[DFT-HSE06] CaGe2S3 in #139: electron effective mass = 0.16 m₀